First-principles data

HSE gives monoclinic AgSbTe2(010) (C2/m) (4.3 Å film) an electron affinity of 3.5 eV.
HISS gives tetragonal ordered CdS0.5Se0.5(110) (I-42d) (4.2 Å film) an electron affinity of 3.5 eV.
MS-PBEl predicts that the (11-20) surface of SrBeSbH (P3m1) (16.8 Å film) has an electron affinity of 2.8 eV.
r²SCAN predicts that monoclinic GeO2(110) (C2/m) (11.3 Å film) has an electron affinity of 5.2 eV.
GGA-PBEsol gives orthorhombic CdLi2GeS4(010) (Pmn21) (13.6 Å film) an electron affinity of 3.6 eV.
HSE predicts that tetragonal WHfO4(110) (I41md) (9.6 Å film) has an electron affinity of 4.4 eV.
PBEsol+D3(BJ) predicts that monoclinic ZnLiNaSe2(110) (C2/m) (7.6 Å film) has an electron affinity of 3.1 eV.
HSE12s predicts that an atomically thin sheet of orthorhombic ordered In0.5Ga0.5Se (Pmma) (1 layer) has an electron affinity of 3.9 eV.